According to r2SCAN, CaAu2SiS4 (space group I222) has a hole effective mass m_h* harmonically averaged over directions of 0.532 mₑ and a median optical transition energy of 6.035 eV.
According to TASK, Sc_Zn in ZnTe (space group F-43m) (1 in 16) has a net spin magnetisation per cell of 0.993 μ_B and a largest single-site spin moment (m_max) of 0.706 μ_B.